CaSc4Zn5 (101) surface (space group P4/mmm), slab thickness = 13.2 Å by HISS → theoretical band gap 0.0 eV
Nb6Co5Rh (space group C2/m) by r2SCAN → density 9.297 g/cm³, mean distance to the nearest neighbour 2.608 Å, lattice constant a 9.382 Å, lattice constant b 5.520 Å, lattice constant c 7.167 Å, β of the conventional cell 113.2 °
Pt5AlSn (space group P4/mmm), neutral aluminum vacancy, 28-atom supercell by r2SCAN → density of states within about 0.4 eV of the Fermi level 0.640 states/eV per atom
YCoSi (100) surface (space group P4/nmm), slab thickness = 9.8 Å by HSE06 → density of states within about 0.2 eV of the Fermi level 0.269 states/eV per atom
Fe2PtPd (110) surface (space group P4/mmm), slab thickness = 5.7 Å by PBEsol → work function 4.9 eV
SrCuGe (space group I41md), (110) surface, 4.6 Å film by HSE06 → theoretical band gap 0.0 eV
BNbO4 (space group F-43m) by PBEsol → theoretical widest gap near the Fermi level 4.478 eV, theoretical gap between filled and empty levels 4.478 eV
Ti2VSn (space group P4/mmm), (110) surface, 4.7 Å film by r2SCAN → magnetic moment 0.8 μB/atom